LuRhSn [P-62m]
functional: r2SCAN+rVV10
formation energy: -0.95 eV/atom

CaTaN2 [P6_3/mmc]
functional: DFT (r2SCAN)
density: 8.62 g/cm³
energy above competing phases: 30 meV/atom
states at Fermi level: 0.30 per eV per atom